We ran MACE-MPA-0 (machine-learned potential) on CoRuMo (space group P2$_1$/m, monoclinic) and found that its lowest q = 0 optical phonon frequency ν$_{opt}$ (minus sign if imaginary) is 109.3 cm^-1.